With r²SCAN+SOC, we obtain for the (010) surface of Cd3ZnS3Te (space group Cm) (10.3 Å film) (remark: doubtful: it includes the strain energy of another functional's geometry) a surface energy σ of 0.26 J/m².
With SevenNet-0 (machine-learned potential), we obtain for the (010) surface of WPt3Ni (space group C2/c) (13.7 Å film) a surface energy σ of 1.76 J/m².
With DFT-r2SCAN, we obtain for the (11-20) surface of CdZn3S4 (space group R3m) (9.6 Å film) a surface energy σ of 0.44 J/m².
With DFT-PBEsol, we obtain for a (101) slab of Nb₅S₄ (space group I4/m) (9.3 Å film) a surface energy σ of 1.71 J/m².
Calculations on a (110) slab of MoPt₂SiGe₂ (space group Pmc2₁) (9.9 Å film) with r²SCAN+rVV10+SOC (remark: doubtful: it includes the strain energy of another functional's geometry) yield a surface energy σ of 2.07 J/m².
With BEEF-vdW, we obtain for a (010) slab of SrAgCrTe₃ (space group P2₁/m) (8.4 Å film) (remark: doubtful: it includes the strain energy of another functional's geometry) a surface energy σ of 0.48 J/m².
Calculations on a (110) slab of ordered Ba₀.₅Sr₀.₂₅Ca₀.₂₅ (space group F4̄3m) (16.6 Å film) with DFT-HSE06 (remark: doubtful: it includes the strain energy of another functional's geometry) yield a surface energy σ of 0.35 J/m².
With DFT-HSE06, we obtain for a (112̄0) slab of AgMnSe₂ (space group P3̄m1) (3.8 Å film) (remark: doubtful: it includes the strain energy of another functional's geometry) a surface energy σ of 0.19 J/m².